Calculated properties

Calculations on trigonal C6H16ClN (P31c) (at a pressure of 1.5 GPa) with CHGNet 0.3.0+D3(BJ) (machine-learned potential) (remark: without LO-TO splitting) yield an ω_max(Γ) of 2997 cm^-1.
With MACE-MPA-0 (machine-learned potential), we obtain for orthorhombic La2SbSe (Imma) a mean atomic volume of 31.7 Å3/atom.
Calculations on cubic TaAgCu4 (F-43m) with HSE yield a mean atomic volume of 13.4 Å3/atom.
With DFT-LDA, we obtain for FePt2Ni (P4/mmm) (+6.75% shear strain between [110] and [001]) a net magnetization of 1.10 μ_B/atom.
With r²SCAN, we obtain for tetragonal Ni12AlBi3 (P4/mmm) a single-crystal elastic constant C33 of 223.3 GPa, a single-crystal elastic constant C44 of 73.36 GPa, a VRH Poisson's ratio of 0.332, a polycrystalline longitudinal sound velocity of 4.802 km s⁻¹, a speed of sound (shear waves, polycrystal) of 2.411 km s⁻¹ and a Debye temperature Θ_D from the average sound velocity of 343.1 K.
With optB86b-vdW, we obtain for rhombohedral Mo3Ru4Zn (R-3m) (remark: doubtful: it includes the strain energy of another functional's geometry) a formation energy per atom of 0.13 eV atom⁻¹.
Calculations on cubic Cr4AgHgSe8 (F-43m) with DFT-LDA yield a formation energy per atom of -0.31 eV atom⁻¹.
With PET-MAD-S 1.6+D3(BJ) (machine-learned potential), we obtain for triclinic C14H14N4O6 (P-1) (+1.5% [100] uniaxial strain) a lowest zone-center optical phonon frequency (negative if imaginary) of 47.83 cm^-1.
Calculations on orthorhombic Mg2AgAlS4 (Aem2) with SOGGA11 yield an energy relative to the I-42m ordering of 24.86 meV/atom.
With rVV10, we obtain for orthorhombic Nb3Al4 (Immm) a calculated energy gap of 0.00 eV.
Calculations on hexagonal MgNi2Te3 (P6322) with r²SCAN yield a unit-cell parameter a of 7.102 Å, a unit cell dimension c of 5.743 Å, a density ρ of 6.944 g/cc, a mean nearest-neighbour distance of 2.727 Å, a shortest Te nearest-neighbour distance of 2.685 Å and a longest Te bond length in the first coordination shell of 2.812 Å.
With HSE, we obtain for orthorhombic Tl3GaAlSb5 (Imm2) (cell parameters taken from In3GaAlSb5) a calculated energy gap of 0.00 eV.